[r²SCAN on r²SCAN+rVV10 geometries] bare anatase TiO2(101), N atom (bonded to N and O) of intact adsorbed N2O, coverage 0.86 per nm²: Bader charge of N (ground state) = 0.02 e
[r²SCAN on r²SCAN+rVV10 geometries] bare TiN(100), N atom (in C2H6N; bonded to 2 C, and to Ti of the surface) of the adsorbed product of the step Zr(NMe2)4 → Zr(NMe2)3* + NMe2*, coverage 0.86 per nm² (remark: the program warned about the relaxation's electronic state; the product may have lower forms; the hole is probably overscreened in this small cell): Bader charge of N (with the core hole, counting its charge) = -1.19 e, adsorbate's gain of Bader electrons with the core hole (which overstates the charge transfer) = 0.58
[DFT (r2SCAN)] wurtzite AlN in P6₃mc, #186, (Zn_{Al}–V_{N}) defect complex, in the q = +2 charge state: Bader charge of N (mean over 3 atoms 2.4 Å from the defect's centre) = -2.20 e, Bader charge of Al (mean over 2 atoms 2.9 Å from the defect's centre) = 2.34 e, Bader charge of Al (one atom 3.1 Å from the defect's centre) = 2.38 e, Bader charge of Al (one atom 3.2 Å from the defect's centre) = 2.42 e, Bader charge of N (mean over 2 atoms 3.3 Å from the defect's centre) = -2.41 e, Bader charge of Al (mean over 2 atoms 3.6 Å from the defect's centre) = 2.42 e
[r²SCAN on r²SCAN+rVV10 geometries] adsorbate-free β-Si₃N₄(0001), N atom (bonded to H, C and Si, and to Si of the surface; donating an H bond to N; N-C 1.56 Å, N-Si 1.93 Å, N-surface Si 1.86 Å) of intact adsorbed SiH2(NHtBu)2, adsorbate coverage of 0.67 per nm² (remark: the surface is metastable, as it has a lower form; partly dissociated, with a bond stretched by over 18%; at best metastable, as a reacted form is lower): Bader charge of N (ground state) = -1.65 e, Bader charge of N (with the core hole, counting its charge) = -1.44 e, adsorbate's gain of Bader electrons with the core hole (which overstates the charge transfer) = 0.22
[DFT (r2SCAN)] α-GaN, (Sc_{Ga}–Fᵢ) defect complex, in the q = -1 charge state: Bader charge of N (one atom 2.0 Å from the defect's centre) = -1.63 e, Bader charge of N (mean over 2 atoms 2.1 Å from the defect's centre) = -1.66 e, Bader charge of Ga (mean over 2 atoms 2.5 Å from the defect's centre) = 1.69 e, Bader charge of Ga (mean over 2 atoms 2.7 Å from the defect's centre) = 1.61 e, Bader charge of N (mean over 3 atoms 3.0 Å from the defect's centre) = -1.59 e, Bader charge of N (one atom 3.1 Å from the defect's centre) = -1.69 e
[DFT (r2SCAN)] HfZrO₄ in Pc, #7, (N_{O}–Sc_{Hf}) defect complex, polar orthorhombic phase, Hf and Zr in alternate (001) planes, charge 0, on the O site with 2 Hf at 2.04 to 2.13 Å and 1 Zr at 2.17 Å, atom: N with 1 O at 1.52 Å, 1 Hf at 2.13 Å, 1 Sc at 2.21 Å and 2 Zr at 2.25 to 2.84 Å, part of the defect: Bader charge of N (ground state) = -0.98 e
[r²SCAN on r²SCAN+rVV10 geometries] hydroxylated (1̄11) surface of monoclinic ZrO₂ with 4.5 bridging OH groups per nm², N atom (in C9H17N2O3Zr; bonded to 2 C and Zr, and to Zr of the surface; one of 2 alike) of the adsorbed product of the step O-Zr(C5H5)(NMe2)2* + O3 → O-Zr(C5H5)(NMe2)(NMeCH2-OOOH)* (earlier: ZrCp(NMe2)3 binds at O-H and loses NMe2 as HNMe2), adsorbate coverage of 0.75 per nm² (remark: the product may have lower forms): Bader charge of N (ground state) = -1.33 e, Bader charge of N (with the core hole, counting its charge) = -1.23 e, adsorbate's gain of Bader electrons with the core hole (which overstates the charge transfer) = 0.23, range of the initial-state N 1s shifts over the like atoms (highest less lowest) = 0.08 eV
[r²SCAN on r²SCAN+rVV10 geometries] H-covered Ru(0001) (θ = 1 ML, fcc sites), N atom (in C8H22N2Si; bonded to H, C and Si) of reacted SiH2(NHtBu)2 (turned into C8H23N2Si (with H from the slab, on Ru)), adsorbate coverage of 0.63 per nm² (remark: other products may be lower): Bader charge of N (ground state) = -1.58 e, Bader charge of N (with the core hole, counting its charge) = -1.39 e, adsorbate's gain of Bader electrons with the core hole (which overstates the charge transfer) = 0.51
[DFT (r2SCAN)] h-BN in P63/mmc, N on B's site next to O on N's site, at the measured lattice, charge +1: Bader charge of N (mean over 2 atoms 3.2 Å from the defect's centre) = -2.22 e, Bader charge of B (mean over 2 atoms 3.3 Å from the defect's centre) = 2.21 e, Bader charge of B (one atom 3.4 Å from the defect's centre) = 2.23 e, Bader charge of B (one atom 3.6 Å from the defect's centre) = 2.22 e
[r²SCAN on r²SCAN+rVV10 geometries] pristine Cu(111), N atom (bonded to 2 C and Zr, and to Cu of the surface; one of 2 alike) of intact adsorbed Zr(NMe2)4, adsorbate coverage of 0.67 per nm²: Bader charge of N (ground state) = -1.25 e, Bader charge of N (with the core hole, counting its charge) = -1.20 e, adsorbate's gain of Bader electrons with the core hole (which overstates the charge transfer) = 0.50
[r²SCAN on r²SCAN+rVV10 geometries] bare GaAs(110) surface, N atom (bonded to 2 C and Ti; one of 2 alike) of intact adsorbed Ti(NMe2)4, adsorbate coverage of 0.74 per nm²: Bader charge of N (ground state) = -1.19 e, Bader charge of N (with the core hole, counting its charge) = -1.17 e, adsorbate's gain of Bader electrons with the core hole (which overstates the charge transfer) = 0.33, range of the initial-state N 1s shifts over the like atoms (highest less lowest) = 0.11 eV
[r²SCAN on r²SCAN+rVV10 geometries] bare Si(100) p(2×2) surface with tilted dimers, N atom (bonded to 2 C and Zr; one of 2 alike) of intact adsorbed Zr(NEtMe)4, adsorbate coverage of 0.42 per nm² (remark: partly dissociated, with a bond stretched by over 18%): Bader charge of N (ground state) = -1.26 e, Bader charge of N (with the core hole, counting its charge) = -1.20 e, adsorbate's gain of Bader electrons with the core hole (which overstates the charge transfer) = 0.32